DFT results

compound  space group  case  theory  density of states within about 0.4 eV of the Fermi level [states/eV per atom]
zirconium titanium silicide ZrTiSi₄  F222, No. 22  substitutional tungsten impurity at the titanium site, 25% W  SCAN  0.269